DFT results

Task: estimate the r²SCAN result for wurtzite AlN with 2.08% of the anions replaced by As (Al₄₈N₄₇As supercell, zero stress) (remark: not checked against measurements).
Answer: lattice constant a 3.125 Å and lattice constant c 5.009 Å

Q: What does r²SCAN give for Al,Y-codoped polar orthorhombic (Pca2_1) HfO₂ with Al on 3.12% and Y on 3.12% of the cation sites and compensating vacancies on 1.56% of the O sites (fully relaxed Hf₃₀AlYO₆₃ supercell, one special quasi-random structure) (remark: not checked against measurements)?
A: The lattice constant a is 5.257 Å, the lattice constant b is 5.038 Å and the lattice constant c is 5.077 Å.

Task: estimate the HSE06 result for wurtzite ZnO with Co on 16.7% of the cation sites (stress-free, one quasi-random Zn40Co8O48 cell) (remark: not checked against measurements; an electronic state is unsure).
Answer: lattice constant a 3.252 Å and lattice constant c 5.220 Å

Task: estimate the PBEsol result for rutile TiO2 with 2 Sc for Ti and 1 O vacancy in 8 formula units (lowest arrangement found, (110) film clamped to the lattice of MoO2, space group Cm, the ideal rutile cell's axes a ≤ b) (remark: not checked against measurements; for one orientation of the dopants; the film keeps a shear from its dopants' order).
Answer: lattice constant a 5.022 Å, lattice constant b 5.032 Å and lattice constant c 2.775 Å

Q: What does r²SCAN give for polar orthorhombic (Pca21) ZrO2 with Ga on 9.38% of the cation sites and V on 9.38% of the cation sites (stress-free, one quasi-random Zr26Ga3V3O64 cell) (remark: not checked against measurements; the polar phase is strongly distorted)?
A: The lattice constant a is 5.335 Å, the lattice constant b is 5.021 Å and the lattice constant c is 5.063 Å.

Task: estimate the r²SCAN result for cubic rocksalt (B1) Zn₀.₆₇Mg₀.₃₃O with 8.33% calcium substitution on the cation sublattice (fully relaxed Zn₂₈Mg₁₆Ca₄O₄₈ supercell, one special quasi-random structure) (remark: not checked against measurements).
Answer: lattice constant a 4.295 Å

Q: What does PBEsol give for rock salt Al0.67Sc0.33N with Ca on 4.17% of the cation sites and Hf on 4.17% of the cation sites (stress-free, one quasi-random Al28Sc16Hf2Ca2N48 cell) (remark: not checked against measurements)?
A: The lattice constant a is 4.270 Å.

Q: What does PBEsol give for zinc blende GaN with Sr on 12.5% of the cation sites and Hf on 12.5% of the cation sites (stress-free, one quasi-random Ga36Sr6Hf6N48 cell) (remark: not checked against measurements)?
A: The lattice constant a is 4.673 Å.